r²SCAN predicts that Sr3Pd2Ag3 [Cmcm] has an absorptive part of the interband relative permittivity at 3 eV of 6.3 and an absorptive part of the interband relative permittivity at 5 eV of 2.8.
r²SCAN gives D019 Mg3Sn an absorptive part of the interband relative permittivity at 0.5 eV of 65, an absorptive part of the interband relative permittivity at 0.75 eV of 58, an absorptive part of the interband relative permittivity at 1 eV of 48, an absorptive part of the interband relative permittivity at 1.25 eV of 43, an absorptive part of the interband relative permittivity at 1.5 eV of 53 and an absorptive part of the interband relative permittivity at 2 eV of 27.